Calculated properties

With DD-RSH-CAM, we obtain for the Zn_C defect in cubic diamond (C) a full width at half maximum of the emission band at 300 K for hole capture at charge -2 of 0.31 eV.
With DD-RSH-CAM, we obtain for the Cu_Ga defect in alpha-Ga2O3 in R-3c, no. 167 (remark: this method missed its lab check on levels) an emission bandwidth at 300 K for electron capture by a center of charge 0 of 0.77 eV.
Calculations on the P_i defect in GeAsSe in Pnna, no. 52 with DD-RSH-CAM (remark: a lower state may be missing; a charge may not be stable; this method missed its lab check on levels) yield an emission bandwidth at 300 K for electron capture by a center of charge 0 of 0.28 eV.
With DFT-HSE06, we obtain for the P_O defect in wurtzite ZnO (remark: not checked against measurements) a full width at half maximum of the emission band at 300 K for hole capture at charge -1 of 0.47 eV.